When cubic Cu3GeS4 [P-43m] is calculated with r2SCAN+rVV10, the net magnetic moment is 0.00 μB/atom.
When the rhombohedral Cr4Al (20-25) surface [R-3m] is calculated with r²SCAN, the surface energy is 2.28 J/m2.
When Al7Sb9 [P3m1] (no spin) is calculated with r2SCAN+rVV10, the formation energy is -0.17 eV/atom.
We ran r²SCAN on orthorhombic ThTc2SiC [Cmcm] and found that its net magnetic moment is 0.00 μB/atom.
When tetragonal Sr2La2HgZnTl2 [P-4m2] is calculated with r²SCAN, the theoretical band gap is 0.00 eV.
We ran r²SCAN on cubic LiAuGa2 [Fm-3m] and found that its formation energy is -0.29 eV/atom.
When the tetragonal TlYTe4 (001) surface [I4/mcm] is calculated with r²SCAN, the ionization energy is 3.41 eV.
We ran r²SCAN on cubic Si11As4 [F-43m] and found that its formation energy is -0.03 eV/atom.
When BaSr3Mn4O12 [R-3m] is calculated with derived from displacements and Berry phases for the dielectric response (r2SCAN+U), the mean frequency of the polar vibrations is 130 cm⁻¹.
We ran r²SCAN on trigonal BiSiBO5 [P3_1] and found that its density is 6.12 g/cm³, its energy above competing phases is 38 meV/atom and its cohesive energy is 5.77 eV/atom.
We ran evGW0 from r2SCAN on monoclinic LiBe2AlS4 [Pc] and found that its least direct gap by evGW0 is 5.97 eV.
We ran r²SCAN on the (114) surface of MgGe3P2 [I-4m2] (remark: perhaps lowered by a distortion) and found that its surface energy is 0.84 J/m2.